When sulfur on the nitrogen site complexed with a vacancy on the aluminum sublattice (SN–VAl) in wurtzite AlN (charge state -1, total spin 1/2, approximate point group C1) is calculated with r2SCAN on HSE06 geometries, the net unpaired spin on all aluminum atoms combined is 0.01 electrons, the net unpaired spin on all nitrogen atoms combined is 0.94 electrons and the net unpaired spin on all sulfur atoms combined is 0.04 electrons.